DFT results

Crystal	Functional	Remark	σ_GB (grain boundary energy) [J m-2]
the Σ29 (520)[001] symmetric tilt grain boundary in CsCl-type NiAl	DFT-PBEsol	not checked against measurements	1.262